Computed values

Task: estimate the r2SCAN result for Zr3W3C5 in Cm (+1% biaxial strain in the (001) plane).
Answer: maximum first-shell C–neighbour separation r_max 2.378 Å and strain component in the direction normal to (001) -0.641 %

Q: What does PET-OMAD-S+D3(BJ) (machine-learned potential) give for In5P2AsSb2 in I-4m2?
A: The bulk modulus B_0 is 56 GPa.

Task: estimate the PBEsol result for nickel digermanide (NiGe₂) in C2/m, no. 12 (uniaxial [100] strain of +1.5%).
Answer: DOS within ~0.2 eV of E_F 0.350 states/eV per atom, E(ε) − E(0) 1.440 meV/atom and uniaxial stress σ (positive in tension) 2.093 GPa

Task: estimate the PBEsol+DMFT result for Sr₂HfNiO₆ (strontium hafnium nickel oxide) in P4/mmm, no. 123 ((110) plane strained biaxially by -1.5%).
Answer: maximum PM-phase persistent d-shell moment 0.200 μB, max. instantaneous d moment 1.231 μB and quasiparticle mass renormalization 1.159